DFT results

compound & case & functional & remark & ΔG(INT3, adduct) vs. separated reactants at 25 °C [kJ/mol] & ΔG for forming the fourth intermediate, an adduct, from the isolated reactants at 25 °C [kJ/mol] & relative Gibbs energy of TS5 (H transfer, 25 °C, separated reactants = 0) [kJ/mol] & ΔG for forming the fifth intermediate, an adduct, from the separate reactants at 25 °C [kJ/mol] & G(TS6, Si-N breaking) − G(separated reactants) at 25 °C [kJ/mol] & relative Gibbs energy of the post-reaction complex (25 °C, separated reactants as zero) [kJ/mol] \\
\hline
aqueous Si-N bond rupture in the Si(OSiH3)(NH2)2-NHSiH3 cluster model of Si oxynitride with H2F3⁻ as the etching species & 3 additional explicit H₂O, etchant at 1 mol L⁻¹, associative reaction path & PBE0-D3(BJ)/SMD//B3LYP-D4 & this method missed its lab check & -71.3 & -31.6 & -29.4 & -27.7 & -14.6 & -87.2 \\